Calculated properties

We ran HSE06 at r2SCAN's lattice on S on O's site next to interstitial O in α-quartz SiO2 in P3221 (charge +1, C1 symmetry, local vibrational mode: the only one, mainly a stretch of S-O, in a phonon gap) (remark: its lab check passed, but had no case like this) and found that its mode frequency (harmonic) is 1030 cm⁻¹.
When a gain peak (mostly the symmetric Si-H stretch of SiH2 bonded to Cl and Si) in the infrared difference spectrum (after less before, reacting groups only, field normal to the surface, 20 cm-1 line width) of the step SiH2Cl2(g) → SiH2Cl* + Cl* (at an adatom and the nearest rest atom (bare Si and bare Si)) on clean Si(111)-2×2 with adatoms (1.5 nm² cell) is calculated with r2SCAN+rVV10 (remark: the product may have lower forms), the harmonic normal-mode frequency is 2200 cm⁻¹.